Simulation summary

r2SCAN hyperfine tensors predicts that NV⁻ in diamond with cap Ge at (+2, +1, 0)% strain, 0.57% ¹³C has a nuclear memories per centre of 0.237.
r2SCAN+rVV10 gives TlAlSi2As4 in C2/m a net spin moment of 0.0 μB/atom.
r2SCAN+rVV10 predicts that P-AuBr has a computed smallest direct bandgap minus fundamental bandgap of an isolated layer of 0.00 eV, an ionisation energy of a free-standing layer of 5.54 eV, a work function difference ΔΦ between the two faces of a free-standing layer of 0.00 eV, a computed E_g(monolayer) − E_g(bulk) of 0.50 eV and a net magnetic moment per unit area of a freestanding monolayer of 0 μB per nm².
RPBE predicts that the (100) facet of Ti2Pt2In in P4/mbm has a RPBE dissociative adsorption energy of CH4 (adjacent fragments) of 0.01 eV.